Computed values

compound	symmetry	case	measured	functional	remark	result
bcc Fe	Im-3m	neutral Fe vacancy, 32-atom cell, from the pure elements	Fe (α, Im-3m): vacancy formation energy 1.6 eV (paramagnetic)	r²SCAN	doubtful: it includes the strain energy of another functional's geometry	E_f 1.86 eV
Fe4Co(100) surface	#12	d_slab = 10.4 Å	-	GGA-PBEsol	doubtful	surface energy σ 3.62 J m⁻²
2H-AlN(10-10) surface	-	d_slab = 5.4 Å	-	SevenNet-l3i5+D3(BJ) (machine-learned potential)	-	surface energy σ 2.48 J m⁻²
In2Al3P2As3	#8	neutral arsenic antisite on the indium site (next to 3 As and 1 P), supercell size: 30 atoms, reference: pure elements	-	PET-OMat-S (machine-learned potential)	-	E_f 1.33 eV
InGaSb2(11-20) surface	#156	d_slab = 4.4 Å	-	AM05	-	valence band maximum below the vacuum level 4.91 eV
Si3Ge3N8	#166	-	-	PET-OMAD-S (machine-learned potential)	-	mean atomic volume 9.1 A^3/atom
In12P6As3BiSb2	#1	-	-	HSE	doubtful: the step to a band edge, which was taken from another method's bands, may not hold here	calculated electronic band gap 0.00 eV
TaNbAsP(100) surface	#44	d_slab = 8.4 Å	-	revPBE	-	vacuum work function 4.61 eV
Mg3SSeTe(11-20) surface	#156	d_slab = 10.6 Å	-	r²SCAN	-	calculated electronic band gap 2.75 eV
Pt3CuAl8	#65	lead dopant on an aluminum site (next to 4 Pt), 1/16 substitution	-	PET-OMAD-S (machine-learned potential)	-	substitution energy 1.85 eV
hcp Cd(10-10) surface	-	d_slab = 15.2 Å	-	GGA-PBEsol	-	mean distance to the closest neighbouring atom 2.933 Å; geometric slab thickness excluding atomic radii 13.07 Å; minimum distance between any two atoms 2.933 Å
Sr2Pd4BiAsP2	#38	-	-	GGA-PBEsol	-	near-Fermi-level density of states (DOS, window half-width ≈ 0.4 eV) 0.398 states/eV per atom; mixing energy relative to SrPd2AsP and SrPd2BiP in the I4mm structure -1.313 meV/atom
LuOBiS2	#129	2D slab, 1 monolayer	-	r2SCAN+D3(BJ)	-	calculated E_g^dir 0.988 eV
tetragonal Pt2Si(100) surface	-	d_slab = 6.0 Å	Pt2Si (I4/mmm): work function 5.6 eV (approximate mid-value of reported values)	WC	-	vacuum work function 5.10 eV
HgSnSe3	#156	2D slab, 1 monolayer	-	PBE+D3(BJ)	-	mean distance to the closest neighbouring atom 2.720 Å; separation of the outermost nuclei along the surface normal 6.586 Å; lattice constant a 3.964 Å
Cd2Hg2SeTe3	#156	-	-	Stillinger-Weber (force field)	-	frequency of the lowest Γ-point optical mode (negative values denote imaginary frequencies) 31.45 cm-1
Li2AgSn	#225	-	-	rSCAN	doubtful: it includes the strain energy of another functional's geometry	enthalpy of formation -0.26 eV per atom
Hf2ZrTiS8	#10	-	-	PBE+D3(BJ)	doubtful	m_e* 0.64 m_e
IrCo2Ni	-	slab cut parallel to the (100) plane, thickness ≈ 10 Å, indexed as {100} in the underlying tetragonal cell, Rh substituted for the outermost Co	-	r²SCAN	-	vacuum work function 4.74 eV
B2AsSb(11-20) surface	#160	d_slab = 8.9 Å	-	WC	-	EA 4.67 eV
IrSbS(100) surface	#31	d_slab = 5.8 Å	-	DFT-LDA	-	calculated electronic band gap 0.00 eV
Na3AgI4	P-43m	-	-	r²SCAN	-	calculated electronic band gap 3.42 eV
In3AsSb2	P-3m1	(11-20) surface, 4.1 Å film	-	GGA-PBEsol	-	vacuum work function 4.25 eV
AlGaAs2	#123	-	-	GGA-PBE	-	mean atomic volume 19.2 A^3/atom
LiAuCuIn	#216	neutral gold antisite on the indium site, supercell of 32 atoms	-	GGA-PBEsol	-	average outward displacement of the defect's nearest neighbors -0.080 Å; largest displacement of a host atom 0.132 Å
Fe3Co(010) surface	#65	d_slab = 5.9 Å	-	GGA-PBEsol	-	vacuum work function 5.01 eV
GaAl3N3P	#156	zinc dopant on an aluminum site (site 3 of 3), Zn doping level: 16.7%	-	BLYP	-	near-Fermi-level density of states (DOS, window half-width ≈ 0.4 eV) 0.092 states/eV per atom
HfZrC2(11-20) surface	#166	d_slab = 4.9 Å	-	GGA-PBE	-	near-Fermi-level density of states (DOS, window half-width ≈ 0.2 eV) 0.466 states/eV per atom
RhNiAl2(110) surface	#123	d_slab = 6.2 Å	-	GGA-PBEsol	-	near-Fermi-level density of states (DOS, window half-width ≈ 0.2 eV) 0.511 states/eV per atom
brucite MgH2O2	#164	2D slab, N = 3 layers	-	PBE+D3(BJ)	-	valence band maximum below the vacuum level 4.46 eV
Hf4CN2	I-4m2	O substituting for N (site 1 of 2), 1 in 10	-	MACE-MPA-0 (machine-learned potential)	-	substitution energy -1.72 eV
CuZr2(110) surface	#139	d_slab = 6.8 Å	-	GGA-PBEsol	-	surface energy σ 1.91 J m⁻²